Calculated properties

a dielectric-dependent hybrid+SOC predicts that the SrSnxTi1−xO3 (x = 0.25)/LaGaO3 heterojunction, pseudomorphic on SrTiO3(001) (remark: this method failed a lab check: barrier for electrons) has a conduction band offset ΔE_c (positive if lower in SrSn0.25Ti0.75O3) of 1.94 eV.